First-principles data

Calculations on MoCl5 adsorbed on a full inhibitor layer of butylphosphonic acid (bound by BuPO3H2 → PC4H10O3* + ½ H2; 5.4 per nm²) on clean (0001) facet of Co (lateral cell area: 1.47 nm²) with transition-state theory on rev-vdW-DF2//r2SCAN+rVV10 (remark: not checked against measurements; the adsorbed precursor is ionized, so this holds only at about one per cell; with estimated vibrations) yield an Arrhenius activation energy for molecular desorption (400 °C) of 0.66 eV, a log10 k_des (k_des in s⁻¹) for desorption of the intact molecule at 250 °C of 10.5, a log10 k_des (k_des in s⁻¹) for desorption of the intact molecule at 400 °C of 11.9 and a log10 k_des (k_des in s⁻¹) for desorption of the intact molecule at 550 °C of 12.8.

Calculations on the reaction SiH2(NEt2)2 → SiH(NEt2)2* + H* (SiH2(NEt2)2 = bis(diethylamino)silane) at a full inhibitor layer of butanethiol (bound by BuSH → C4H9S* + ½ H2; 6.1 per nm²) on clean (110) facet of W (lateral cell area 1.48 nm², under 10 Pa of gas) with transition-state theory on r2SCAN+rVV10 (remark: not checked against measurements; from a constrained structure, not a true saddle; the final products' energy is unknown; the inhibitors move aside, over an unknown barrier; with estimated vibrations) yield a base-10 logarithm of the per-site net rate in s⁻¹ at 150 °C, assuming no competing reactions of -99.4, a base-10 logarithm of the per-site net rate in s⁻¹ at 250 °C, assuming no competing reactions of -81.0 and a base-10 logarithm of the per-site net rate in s⁻¹ at 350 °C, assuming no competing reactions of -68.6.

With r2SCAN+rVV10, we obtain for the reaction Mo(CO)2(NO)* + H2 → MoH(CO)2(NO)* + H* (with that H on an atom that held the fragment) on hydroxylated monoclinic ZrO2(-111), with 4.5 bridging OH per nm², carrying the product of O-H* + Mo(MeCp)(CO)2(NO) → O-Mo(CO)2(NO)* + MeCpH (lateral cell area: 1.33 nm²) (remark: not checked against measurements; the reference surface relaxed to a lower form) a reaction barrier from the adsorbed state of 0.45 eV, a ΔE_TS (vs. separated reactants) of 0.38 eV and a ΔE_rxn (separated reactants → adsorbed products) of -0.92 eV.

Calculations on the reaction Ru(tmm)(CO)3 → C7H5O3Ru* + H* (by C-H scission; Ru(tmm)(CO)3 = tricarbonyl(trimethylenemethane)ruthenium) at a full inhibitor layer of butylsilane (bound by SiH3(nBu) → SiC4H10* + H2; 6.3 per nm²) on bare Ru(0001) (1.57 nm² cell, gas at 10 Pa) with transition-state theory on r2SCAN+rVV10 (remark: not checked against measurements; a surface atom is drawn up, over an unknown barrier; from a constrained structure, not a true saddle; the reference layer relaxed to a lower form; with estimated vibrations) yield a log10(A / s⁻¹) for the reaction from the adsorbed state at 250 °C of 12.5 and a decadic logarithm of the rate coefficient in s⁻¹ for reaction out of the adsorbed state at 250 °C of -68.5.

Calculations on the reaction Ru(tmm)(CO)3 → RuC7H6O3* (in which its C bonds to the surface's O; Ru(tmm)(CO)3 = tricarbonyl(trimethylenemethane)ruthenium) on pristine amorphous HfO₂ (lateral cell area 1.19 nm², under 10 Pa of gas) with transition-state theory on ωB97M-V//r2SCAN+rVV10 (remark: r2SCAN+rVV10 missed its lab check on sticking probabilities; one patch of a glass that a learned potential made; the adsorbed molecule has a nearly broken bond) yield an Arrhenius parameter E_a for the rate constant from the adsorbed state at 250 °C of 0.41 eV, a decadic logarithm of the rate coefficient in s⁻¹ for reaction out of the adsorbed state at 250 °C of 8.7 and a lg(r_f / s⁻¹) per site, reverse reaction excluded, T = 250 °C of 4.1.

Calculations on the reaction Ru(EtCp)(NC4H4) → Ru(EtCp)* + NC4H4* (Ru(EtCp)(NC4H4) = (ethylcyclopentadienyl)(pyrrolyl)ruthenium) at a full inhibitor layer of acetic acid (bound by AcOH → C2H3O2* + ½ H2; 5.6 per nm²) on TiN(100) (clean surface) (lateral cell area: 1.78 nm²) with r2SCAN+rVV10 (remark: not checked against measurements; a surface atom is drawn up, over an unknown barrier; from a constrained structure, not a true saddle; its electronic state is in doubt; the inhibitors move aside, over an unknown barrier) yield a ΔE_TS (vs. separated reactants) of 5.34 eV, a reaction barrier from the adsorbed state of 5.94 eV and a change in transition-state energy on inhibition, inhibited minus uninhibited, most favourable site on each surface of 5.88 eV.

With transition-state theory on optB88-vdW//r2SCAN+rVV10, we obtain for bis(acetylacetonato)dicarbonylruthenium adsorbed on amorphous Si₃N₄ with 4.3×10¹⁴ cm⁻² NH₂ and 4.3×10¹⁴ cm⁻² NH (lateral cell area 2.33 nm², under 10 Pa of gas) (remark: not checked against measurements; one patch of a glass that a learned potential made; the slab has a lower form) a log10 of the equilibrium fractional coverage by the intact molecule at 250 °C, ignoring reactions of -4.8.

Calculations on the reaction O-[C6H11]* + HfCl4 → O-HfCl3* + [C6H11]Cl at a full inhibitor layer of 3-hexyne (bound by hexyne + H* → C6H11*; 2.8 per nm²) on Cu₂O(100) with a bridging OH density of 5.6 nm⁻², as a model of the native oxide on Cu (lateral cell area 1.43 nm², under 10 Pa of gas) with transition-state theory on rev-vdW-DF2//r2SCAN+rVV10 (remark: not checked against measurements; a higher saddle may lie on the way; an unconfirmed saddle; other bonds change too; the separated products may be too high; with estimated vibrations) yield a base-10 logarithm of the per-site net rate in s⁻¹ at 150 °C, assuming no competing reactions of -26.4, a base-10 logarithm of the per-site net rate in s⁻¹ at 250 °C, assuming no competing reactions of -21.6 and a base-10 logarithm of the per-site net rate in s⁻¹ at 350 °C, assuming no competing reactions of -18.3.

With HSE06-D3(BJ)//r2SCAN+rVV10, we obtain for H2 adsorbed on amorphous WO3 with 4.1 OH per nm² (a model of tungsten's native oxide), carrying the product of O-H* + Ru(tmm)(CO)3 → O-Ru(CO)3(tmm·H)* (lateral cell area: 1.46 nm²) (remark: not checked against measurements; one patch of a glass that a learned potential made) an energy of molecular adsorption, with negative values meaning bound of -0.10 eV.

With transition-state theory on HSE06-D3(BJ)//r2SCAN+rVV10, we obtain for bis(cyclopentadienyl)dihydridomolybdenum adsorbed on a-Ta₂O₅ (4.7 OH/nm²) (lateral cell area 1.27 nm², under 10 Pa of gas) (remark: not checked against measurements; one patch of a glass that a learned potential made; the slab has a lower form) a log10 of the equilibrium fractional coverage by the intact molecule at 250 °C, ignoring reactions of -0.1.

Calculations on the reaction O-H* + NiCp2 → O-Ni(C5H5)* + CpH (NiCp2 = bis(cyclopentadienyl)nickel) at a full inhibitor layer of (dimethylamino)trimethylsilane (bound by SiMe3(NMe2) + H* → SiC3H9* + C2H7N; 0.7 per nm²) on methylated amorphous SiO2 (a model of SiOCH), with 2.8 Si-CH3 and 1.4 OH per nm² (1.45 nm² cell, gas at 10 Pa) with transition-state theory on rev-vdW-DF2//r2SCAN+rVV10 (remark: not checked against measurements; one patch of a glass that a learned potential made; the slab may have a lower form; with estimated vibrations) yield a base-10 logarithm of the per-site net rate in s⁻¹ at 150 °C, assuming no competing reactions of -9.2, a base-10 logarithm of the per-site net rate in s⁻¹ at 250 °C, assuming no competing reactions of -7.5 and a base-10 logarithm of the per-site net rate in s⁻¹ at 350 °C, assuming no competing reactions of -6.4.

Calculations on RuO4 adsorbed on 2×1 reconstruction of Si(100) with one OH and one H coadsorbed on each dimer and OH at the same end of every dimer in a row (lateral cell area: 1.18 nm²) with r2SCAN+rVV10 (remark: a lower, reacted state exists; an electron probably moves on adsorption) yield a nearest-neighbour distance from the molecule's O to surface Si of 1.75 angstrom, a nearest-neighbour distance from the molecule's O to surface H of 1.75 angstrom and a relative lengthening of the molecule's most elongated Ru-O bond upon adsorption of 11 %.

Calculations on the reaction hexyne → C6H10* (in which the surface's O-H bond parts; hexyne = 3-hexyne) on model Ru native oxide: disordered RuO₂ overlayer on Ru(0001), 3.8 OH per nm² (lateral cell area: 1.57 nm²) with r2SCAN+rVV10 (remark: one patch of a glass that a learned potential made; the saddle covers only part of the step) yield a C-O distance at the transition state (a bond that the reaction forms, shorter of two) of 2.04 Å, a C-O distance at the transition state (a bond that the reaction forms, longer of two) of 2.36 Å, a d_TS(O–H) of the bond cleaved in the reaction of 0.97 angstrom, a lower bound on the saddle-point imaginary frequency of 242 cm-1 and a ZPE(TS) − ZPE(separated reactants) of 0.03 eV.

Calculations on the reaction Ru(acac)2(CO)2 → C12H13O6Ru* + H* (by C-H scission; Ru(acac)2(CO)2 = bis(acetylacetonato)dicarbonylruthenium) on clean (110) facet of Mo (lateral cell area: 1.54 nm²) with RPBE//r2SCAN+rVV10 (remark: r2SCAN+rVV10 missed its lab check on barriers; a lower path may exist) yield a ΔE_TS (vs. separated reactants) of -0.62 eV.

Calculations on the reaction Ru(dmbd)(CO)3 → Ru(dmbd)(CO)2* + CO (Ru(dmbd)(CO)3 = tricarbonyl(2,3-dimethylbutadiene)ruthenium) on hydroxylated hexagonal La2O3(0001), with 10.0 OH per nm² (1.20 nm² cell, gas at 10 Pa) with transition-state theory on r2SCAN+rVV10 (remark: this method missed its lab check on sticking probabilities; a lower path may exist; the slab has a lower form; the surface has many forms, and lower ones may exist) yield an Arrhenius parameter E_a for the rate constant from the adsorbed state at 250 °C of 1.39 eV, a log10(A / s⁻¹) for the reaction from the adsorbed state at 250 °C of 12.5, a decadic logarithm of the rate coefficient in s⁻¹ for reaction out of the adsorbed state at 250 °C of -0.9, a log10(k_−1/s⁻¹) for the reverse step at 250 °C of 4.5 and a log10 γ (γ = reaction probability per collision) at 250 °C of -11.8.

Calculations on the reaction [C7H5O2]* + MoCl5 → Cl* + [C7H5O2]MoCl4* at a full inhibitor layer of benzoic acid (bound by PhCOOH + OH* → C7H5O2* + H2O; 4.5 per nm²), less one molecule per cell, on amorphous Al2O3 with 7.2 OH per nm² (1.11 nm² cell, gas at 10 Pa) with transition-state theory on rev-vdW-DF2//r2SCAN+rVV10 (remark: not checked against measurements; from a constrained structure, not a true saddle; one patch of a glass that a learned potential made; the slab has a lower form; with estimated vibrations) yield a decadic logarithm of the rate coefficient in s⁻¹ for reaction out of the adsorbed state at 400 °C of -4.4.

With optB88-vdW//r2SCAN+rVV10, we obtain for the reaction O-H* + MoCl5 → O-MoCl4* + HCl at a full inhibitor layer of butylphosphonic acid (bound by BuPO3H2 + OH* → PC4H10O3* + H2O; 3.4 per nm²), less one molecule per cell, on amorphous MoO₃ with 4.1 × 10¹⁴ OH/cm² (model of Mo native oxide) (lateral cell area: 1.46 nm²) (remark: not checked against measurements; includes a rearrangement of the surface; one patch of a glass that a learned potential made; the reference layer relaxed to a lower form) a reaction energy from the separated reactants to the separated products of -0.18 eV.

With r2SCAN+rVV10, we obtain for the reaction RuCpEt(CO)2 → C9H9O2Ru* + H* (by C-H scission, on the surface's metal atoms; RuCpEt(CO)2 = dicarbonyl(cyclopentadienyl)(ethyl)ruthenium) on bare cubic TaN(100), distorted (1.54 nm² cell) (remark: not checked against measurements; a structure isn't fully relaxed; the ideal slab's distortion is peculiar to this cell) a ΔE_rxn (separated reactants → adsorbed products) of -3.23 eV.

Calculations on the reaction HfCp(NMe2)3 → Hf(NMe2)3* + C5H5* (HfCp(NMe2)3 = (cyclopentadienyl)tris(dimethylamido)hafnium) on NiAl(110) (clean surface) (lateral cell area 0.92 nm², under 10 Pa of gas) with transition-state theory on optB88-vdW//r2SCAN+rVV10 (remark: r2SCAN+rVV10 missed its lab check on sticking probabilities; a lower path may exist; crowded by its periodic images; with estimated vibrations) yield a decadic logarithm of the rate coefficient in s⁻¹ for reaction out of the adsorbed state at 250 °C of -5.6.

With r2SCAN+rVV10, we obtain for the reaction C5H14NSi* → CH2* + C4H12NSi* at a full inhibitor layer of (dimethylamino)trimethylsilane (bound by SiMe3(NMe2) → SiC5H14N* + ½ H2; 2.0 per nm²) on clean (100) facet of Cu (lateral cell area: 1.01 nm²) (remark: an unconfirmed saddle) a d_TS(Si–C) of the bond cleaved in the reaction of 2.54 angstrom and a lower bound on the saddle-point imaginary frequency of 66 cm-1.